Computed values

Crystal, Space group, Method, Density [g cm⁻³], Mean nearest-neighbour distance [Å], Unit-cell parameter a [Å], Cell parameter along the b axis [Å], c-axis length [Å], Conventional-cell β [degrees]
Ti2TaNbSe8, Cm, GGA-PBEsol, 5.866, 2.484, 15.12, 5.074, 7.818, 109.1